Computed values

Q: What does RPBE give for the (010) surface of Ni2PtSi6 in Immm?
A: The hydrogen adsorption energy calculated with the RPBE functional is 0.01 eV, the *CO adsorption energy ΔE from RPBE is -0.90 eV and the ΔE_H* − ΔE_CO* from RPBE is 0.91 eV.

Q: What does HSE06 give for orthorhombic BaGe2 in Pnma, orthorhombic?
A: The computed energy gap is 0.99 eV.
In experiments on it, the band gap is 1.0 eV (orthorhombic).

Task: estimate the r2SCAN result for rhombohedral HfNbC2 in R-3m, rhombohedral.
Answer: V/N 11.8 Å3/atom

Q: What does r2SCAN give for the (100) surface of MoBe12 in I4/mmm?
A: The surface energy per unit area is 2.47 J/m2.